- RuIr2Si2 [P-3m1]: DFT-HSE06 density of states N(E) averaged over approximately EF ± 0.4 eV 0.351 states/eV per atom
- Fe2La2NP2 [C2/m, No. 12]: PET-OMat-S (machine-learned potential) lowest q = 0 optical phonon frequency ν_opt (minus sign if imaginary) 89.81 cm⁻¹
- chalcopyrite CdGeP2 [I-42d], Bi substituting for Ge, 1 in 10: DFT-HSE06 theoretical largest eigenvalue gap in the neighborhood of the Fermi level 0.588 eV, theoretical electronic gap between occupied and empty levels 0.451 eV, net spin magnetization integrated over the cell 1 Bohr magnetons, maximum site-projected spin moment 0.128 Bohr magnetons; vs experiment: undoped CdGeP2 (I-42d): band gap 1.8 eV
- MgO8V4 [Pm, No. 6], neutral O monovacancy (site 5 of 8), 26-atom cell: DFT-r2SCAN (remark: doubtful: the average over energy may be far from the value at the Fermi level itself, and can even change the other way) spin polarisation in the vicinity of the Fermi level 90.57 %
- Ca2Mg3Y [P4/mmm, No. 123]: DFT-r2SCAN density of states N(E) averaged over approximately EF ± 0.4 eV 0.864 states/eV per atom
- breyite (calcium metasilicate), Bi-for-Ca substitution (site 1 of 3), 1 in 6: DFT-HSE06 theoretical largest eigenvalue gap in the neighborhood of the Fermi level 3.333 eV, theoretical electronic gap between occupied and empty levels 1.920 eV, net spin magnetization integrated over the cell 1 Bohr magnetons, maximum site-projected spin moment 0.246 Bohr magnetons
- In2IrSr, (001)-cut slab, about 8 Å thick, with Ga for the outermost In: DFT (LDA) (remark: doubtful) workfunction 3.75 eV
- Pb4SSe3 [P4/mmm, No. 123], neutral Se monovacancy (site 1 of 2), 32-atom cell, from the pure elements: MACE-MPA-0 (machine-learned potential) E_form 2.08 eV
- RuN2 [Pnnm], F substituting for N, 1 in 16: DFT-HSE06 density of states N(E) averaged over approximately EF ± 0.4 eV 0.188 states/eV per atom
- Bi2As2Se3O4 [Amm2]: DFT-r2SCAN mass density 7.057 g/cm³, mean NN distance 2.260 Å, cell parameter a 8.090 Å, b lattice parameter 3.737 Å, length of lattice vector c 13.52 Å, average distance between Bi and its 4 nearest neighbours 2.358 Å
- Sc2Te3 [C2/m], neutral Te interstitial, 30-atom cell: DFT-r2SCAN maximum host-atom displacement 1.409 Å
- Sr2SbBr [I41/amd]: OFR2 directionally averaged hole effective mass (harmonic mean) 0.501 m_0
- Ag3Al [C2/m, No. 12], (100) surface plane, 8.0 Å film: DFT-HSE06 workfunction 4.19 eV
- Li2TlI3 [P-4m2]: r2SCAN+rVV10 theoretical band gap 3.18 eV
- CuNbRu [I4mm, No. 107], (110) surface plane, 9.1 Å film: DFT-r2SCAN theoretical band gap 0.00 eV
- beta-Cl3CrRb: DFT-PBEsol (remark: not the ground state) theoretical band gap 0.15 eV
- Cd2STe3Zn2 [Cm, No. 8]: PBEsol+D3(BJ) me* 0.09 m_0
- RhSbSe4 [C2/m], sheet, 2 layers: HSE06+D3 energy of cleavage 0.28 J m⁻²
- Zr5AgSn3 [P63/mcm], Ga substituting for Sn, 16.7% Ga: DFT-HSE06 density of states N(E) averaged over approximately EF ± 0.4 eV 0.505 states/eV per atom
- Mg6In2Ga [Immm]: MACE-MPA-0 (machine-learned potential) K0 38 GPa
- O7SrV3 [Pmmn, No. 59]: DFT-PBEsol maximum site-projected spin moment 0.736 Bohr magnetons
- Ca2MgSbBi [Cmc21]: r2SCAN+SOC me* 0.31 m_0
- Ag4S3Se2Te [C2/m, No. 12]: BEEF-vdW reflectance (589 nm) 46.84 %, n at 589 nm 2.963, Im(ñ) at 589 nm 2.567, n at 193 nm 1.178, Im(ñ) at 193 nm 1.509
- Sr2Cu [I4/mcm], (101) surface, 10.3 Å film: N12 (remark: doubtful: it includes the strain energy of another functional's geometry) surface energy 0.45 J m⁻²
- CuPt2Si2Sr [P-3m1, No. 164]: MACE-MPA-0 (machine-learned potential) (remark: without LO-TO splitting) highest Γ-point phonon frequency 284 cm⁻¹
- CaGe2PdRh [I-4m2, No. 119], neutral Rh-on-Ge antisite, 25-atom cell: rev-vdW-DF2 density of states N(E) averaged over approximately EF ± 0.4 eV 0.517 states/eV per atom
- As3GeTe4Y8 [R-3m, No. 166], S-for-Te substitution (site 1 of 2), 1 in 8: DFT-PBEsol substitutional energy -0.84 eV
- CrB-type scandium monosilicide, Bi-for-Sc substitution, 25% Bi: DFT-HSE06 density of states N(E) averaged over approximately EF ± 0.4 eV 0.383 states/eV per atom
- Cu2Ga2TeS3 [C2]: mBJ directionally averaged hole effective mass (harmonic mean) 0.568 m_0
- Cd6Hg2PS7 [Cmm2, No. 35], middle pair: DFT-PBEsol (remark: doubtful) net spin magnetization integrated over the cell 0.428 Bohr magnetons, maximum site-projected spin moment 0.080 Bohr magnetons
- Na5Cl4Br [C2/m], (110) surface, 3.8 Å film: DFT-HSE06 surface energy 0.33 J m⁻²
- GaNi2P [P21/c, No. 14], (010) surface plane, 8.4 Å film: BEEF-vdW (remark: doubtful: it includes the strain energy of another functional's geometry) surface energy 1.25 J m⁻²